[r2SCAN+rVV10] MeSH adsorbed on hydroxylated monoclinic HfO2(-111), with 2.3 terminal OH and 2.3 bridging OH per nm², molecular adsorption, coverage 0.76 nm⁻²: shortest S(adsorbate)-Hf(surface) bond length = 2.80 angstrom, shortest S-H···O hydrogen bond length, from adsorbate H to acceptor O = 1.84 angstrom, largest change in S-H bond length on adsorption = 0.031 angstrom, largest change in C-H bond length on adsorption = -0.002 angstrom, largest change in S-C bond length on adsorption = 0.000 angstrom